First-principles data

Q: What does r2SCAN give for Sr2Au3Al5 (Ibam)?
A: The average partial charge on strontium by Bader partitioning is 1.38 e, the average partial charge on gold by Bader partitioning is -2.52 e and the average partial charge on aluminum by Bader partitioning is 0.96 e.

Task: estimate the r2SCAN result for Ti6In2Si (P-62m).
Answer: average partial charge on titanium by Bader partitioning 0.89 e, average partial charge on indium by Bader partitioning -1.52 e and average partial charge on silicon by Bader partitioning -2.32 e

Task: estimate the r²SCAN+rVV10 result for AgGaGe2Se6 (Cc).
Answer: average partial charge on silver by Bader partitioning 0.39 e, average partial charge on gallium by Bader partitioning 1.07 e, average partial charge on germanium by Bader partitioning 1.01 e and average partial charge on selenium by Bader partitioning -0.58 e

Task: estimate the r²SCAN+rVV10 result for CsSbBr4 (P2_1/c).
Answer: average partial charge on cesium by Bader partitioning 0.86 e, average partial charge on antimony by Bader partitioning 1.40 e and average partial charge on bromine by Bader partitioning -0.57 e

Q: What does r2SCAN give for VSbS2 (C2/c)?
A: The average partial charge on vanadium by Bader partitioning is 1.53 e, the average partial charge on antimony by Bader partitioning is 0.47 e and the average partial charge on sulfur by Bader partitioning is -1.00 e.

Task: estimate the r²SCAN+rVV10 result for Rb2MgSe2 (Ibam).
Answer: average partial charge on rubidium by Bader partitioning 0.79 e, average partial charge on magnesium by Bader partitioning 1.63 e and average partial charge on selenium by Bader partitioning -1.61 e

Task: estimate the r2SCAN result for Ca2CuN (Cmcm).
Answer: average partial charge on calcium by Bader partitioning 1.38 e, average partial charge on copper by Bader partitioning -0.76 e and average partial charge on nitrogen by Bader partitioning -1.99 e

Q: What does r²SCAN+rVV10 give for SrPbSe2 (P4/mmm)?
A: The average partial charge on strontium by Bader partitioning is 1.51 e, the average partial charge on lead by Bader partitioning is 0.93 e and the average partial charge on selenium by Bader partitioning is -1.22 e.

Task: estimate the r2SCAN result for ScHf2Fe4Si4 (C2/m).
Answer: average partial charge on scandium by Bader partitioning 1.60 e, average partial charge on hafnium by Bader partitioning 1.56 e, average partial charge on iron by Bader partitioning -0.29 e and average partial charge on silicon by Bader partitioning -0.90 e

Q: What does r2SCAN give for Ag2Mn2GeS6 (C2/m)?
A: The average partial charge on silver by Bader partitioning is 0.49 e, the average partial charge on manganese by Bader partitioning is 1.33 e, the average partial charge on germanium by Bader partitioning is 1.42 e and the average partial charge on sulfur by Bader partitioning is -0.84 e.

Q: What does r2SCAN give for W2CuAl5 (P4/mmm)?
A: The average partial charge on tungsten by Bader partitioning is -3.24 e, the average partial charge on copper by Bader partitioning is -0.64 e and the average partial charge on aluminum by Bader partitioning is 1.43 e.

Q: What does r²SCAN+rVV10 give for Ba8P3NI4 (R-3m)?
A: The average partial charge on barium by Bader partitioning is 1.35 e, the average partial charge on phosphorus by Bader partitioning is -1.87 e, the average partial charge on nitrogen by Bader partitioning is -1.91 e and the average partial charge on iodine by Bader partitioning is -0.81 e.

Q: What does r2SCAN give for ScAu2Zn3 (P6/mmm)?
A: The average partial charge on scandium by Bader partitioning is 1.63 e, the average partial charge on gold by Bader partitioning is -1.02 e and the average partial charge on zinc by Bader partitioning is 0.13 e.

Task: estimate the r2SCAN result for PdPt2Zn (P4/mmm).
Answer: average partial charge on palladium by Bader partitioning -0.02 e, average partial charge on platinum by Bader partitioning -0.37 e and average partial charge on zinc by Bader partitioning 0.75 e

Task: estimate the r²SCAN+rVV10 result for AgSn2Sb (R-3m).
Answer: average partial charge on silver by Bader partitioning -0.33 e, average partial charge on tin by Bader partitioning 0.34 e and average partial charge on antimony by Bader partitioning -0.34 e

Task: estimate the r2SCAN result for NiPd6In (P4/mmm).
Answer: average partial charge on nickel by Bader partitioning 0.41 e, average partial charge on palladium by Bader partitioning -0.21 e and average partial charge on indium by Bader partitioning 0.85 e